DFT results

DD-RSH-CAM gives Li_As in As₂Se₃ (space group C2/m) (4i Wyckoff site, 6 Se neighbours, mean distance 2.68 Å) a d_min(Li–Se), q = 0 of 2.57 angstrom, a Δr(Li) from the lattice site, q = 0 of 0.37 angstrom, a d_min(Li–Se), q = -2 of 2.61 angstrom and a Δr(Li) from the lattice site, q = -2 of 0.07 angstrom.